## (1 0 0) tetragonal MnFeHfSi2 surface (No. 119), 5.5 Å film
r²SCAN results
magnetic moment per atom: 1.0 Bohr magnetons per atom

## monoclinic CuSO4 (No. 11), nanosheet, 1 layer
optB86b-vdW+SOC results
remark: not the ground state
magnetic moment per atom: 0.2 Bohr magnetons per atom

## orthorhombic LaGd2Al3F18 (No. 71)
HSE results
magnetic moment per atom: 0.6 Bohr magnetons per atom

## (10-10) rhombohedral ZnRhF6 surface (No. 148), 7.2 Å film
GGA-PBEsol results
magnetic moment per atom: 0.1 Bohr magnetons per atom

## (1 0 1) tetragonal TiFe3Al2 surface (No. 123), 10.9 Å film
GGA-PBEsol results
remark: doubtful
magnetic moment per atom: 0.3 Bohr magnetons per atom

## monoclinic WMoVSe6 (No. 8), nanosheet, 2 layers
HSE06+D3(BJ) results
magnetic moment per atom: 0.1 Bohr magnetons per atom

## Zr2Ti2CrN5 (I4mm), (110) surface, 8.7 Å film
HSE results
remark: not the ground state
magnetic moment per atom: 0.3 Bohr magnetons per atom

## Pt4NiCu5, film with its surfaces parallel to the (100) planes, about 13 Å thick (on the ordered crystal's own axes)
MS-B86bl results
magnetic moment per atom: 0.2 Bohr magnetons per atom

## (0 0 1) tetragonal CoPt2 surface (No. 141), 17.2 Å film
GGA-PBEsol results
magnetic moment per atom: 0.9 Bohr magnetons per atom

## DyOF (R-3m)
WC results
magnetic moment per atom: 1.7 Bohr magnetons per atom

## rutile VO2 (P42/mnm), (101) surface, 7.2 Å film
GGA-PBEsol results
magnetic moment per atom: 0.3 Bohr magnetons per atom

## (1 1 0) cubic WMn2Si surface (No. 225), 10.1 Å film
r²SCAN results
magnetic moment per atom: 0.4 Bohr magnetons per atom